First-principles data

Q: What does r2SCAN+U give for triclinic V2Si2O7 in P-1, No. 2?
A: The average electron effective mass is 26.00 m0.

Task: estimate the DFT (r2SCAN) result for tetragonal CuNi9V2 in P4/mmm, No. 123.
Answer: electron occupation of the 3d subshell per vanadium atom 3.9, occupied V 3d band center relative to the Fermi level -2.89 eV, electron occupation of the 3d subshell per nickel atom 8.8, occupied Ni 3d band center relative to the Fermi level -2.20 eV, electron occupation of the 3d subshell per copper atom 9.7 and occupied Cu 3d band center relative to the Fermi level -2.77 eV

Task: estimate the DFT (r2SCAN) result for RbNaThCl6 in P-31c.
Answer: r²SCAN bandgap excluding SOC 5.38 eV

Q: What does DFT (r2SCAN) give for orthorhombic Ir2Ni3Co in Fddd, No. 70?
A: The Co 3d projected DOS at the Fermi level (states/eV per Co atom) is 1.08, the Ni 3d projected DOS at the Fermi level (states/eV per Ni atom) is 0.79 and the Ir 5d projected DOS at the Fermi level (states/eV per Ir atom) is 0.93.

Q: What does DFT (r2SCAN) give for orthorhombic Y in Fmm2, No. 42?
A: The ρλ along the worst axis is 334 ×10⁻¹⁶ Ω m².

Q: What does DFT (r2SCAN) give for monoclinic Zn3Cu2Sr2 in C2/m, No. 12?
A: The mean Bader effective charge QB of Sr is 1.26 e, the mean Bader effective charge QB of Cu is -0.65 e and the mean Bader effective charge QB of Zn is -0.40 e.

Q: What does r2SCAN+rVV10 give for rhombohedral Pu3K3TeS8 in R-3m, No. 166?
A: The occupied Te 5s band center relative to the valence band maximum is -11.71 eV, the electron occupation of the 5p subshell per tellurium atom is 2.9, the electron occupation of the 3p subshell per sulfur atom is 4.7 and the occupied S 3p band center relative to the valence band maximum is -2.95 eV.

Q: What does DFT (r2SCAN) give for orthorhombic SnCuLaSe3 in Pnma, No. 62?
A: The dNN(Cu–Se) is 2.41 Å, the dNN(Sn–Se) is 2.84 Å and the dNN(La–Se) is 2.94 Å.

Task: estimate the DFT (r2SCAN) result for rhombohedral SnZnAg2Cl6 in R3, No. 146.
Answer: energy separation ΔE to the next valence band 0.25 eV

Task: estimate the DFT (r2SCAN) result for orthorhombic CuNi2Hf2 in Immm, No. 71.
Answer: distance between nearest nickel atoms 2.34 Å, dNN(Ni–Cu) 2.41 Å and dNN(Hf–Ni) 2.61 Å

Task: estimate the DFT (r2SCAN) result for orthorhombic SnLa5 in Cmmm, No. 65.
Answer: elastic stiffness constant C11 52.1 GPa, elastic stiffness constant C12 20.5 GPa, elastic stiffness constant C13 28.9 GPa, elastic stiffness constant C22 54.6 GPa, elastic stiffness constant C23 23.2 GPa and elastic stiffness constant C33 49.0 GPa

Task: estimate the DFT (r2SCAN) result for orthorhombic Pd2Ni5Co in Immm, No. 71.
Answer: ρλ along the worst axis 14.1 ×10⁻¹⁶ Ω m² and current spin polarisation P 47 %